Within rev-vdW-DF2, orthorhombic GeSe is found to have an energy relative to the rock-salt phase of 1.19 meV/atom.